First-principles data

Formula & Symmetry & Case & Theory & avg. 1NN radial relaxation around the defect (+ outward, − inward) [Å] & Maximum displacement of a host atom from its unrelaxed position [Å] \\
\hline
tetradymite-type Sb$_2$SeTe$_2$ & R$\bar{3}$m & neutral Sb-site vacancy, 35-atom simulation cell & PBE+D3(BJ) & -0.017 & 0.097 \\